DFT results

DFT (r2SCAN) run on H occupying one O lattice site in an orthorhombic-phase Hf0.5Zr0.5O2 stack with W(001) contacts on both sides, 1.9 Å from the outermost atomic plane of the electrode at interface 1, coordinated by 2 Hf and 1 W, 7.5×10¹³ cm⁻² (remark: one site in one model) finished: Bader charge transfer from defect to electrode, in electrons gained by the electrode = 0.31, nearest-neighbour distance of the H atom (H–W) = 1.85 angstrom, qB(H), the net Bader charge = -0.66 e
hybrid DFT (HSE06) run on substitutional F_O in the TiN(001)-electrode/a-Ta2O5/TiN(001)-electrode stack, 2.0 Å from the outermost atomic plane of the electrode at interface 1, coordinated by 2 Ta and 1 Ti, 8.6×10¹³ cm⁻² (remark: one site in one model; includes another atom's leaving its site) finished: Bader charge transfer from defect to electrode, in electrons gained by the electrode = 0.39, qB(F), the net Bader charge = -0.81 e
LAK run on an O vacancy in a stack of monoclinic HfO2(010) between TiN(001) electrodes with 3.7 more O per nm², 4.3 Å from the electrode's outer plane at interface 2, in the monoclinic HfO2, at a site bonded to 4 Hf, 9.4×10¹³ per cm² (remark: one site in one model) finished: Bader charge transfer from defect to electrode, in electrons gained by the electrode = 1.03
DFT (r2SCAN) run on oxygen vacancy in a stack of (001)-oriented monoclinic HfO2 between two Ti3AlC(001) electrodes, 2.0 Å from the outermost atomic plane of the electrode at interface 2, coordinated by 1 Al and 2 Hf, 7.5×10¹³ cm⁻² (remark: one site in one model) finished: Bader charge transfer from defect to electrode, in electrons gained by the electrode = 0.63, shortest Al-Hf distance across the vacancy = 3.17 angstrom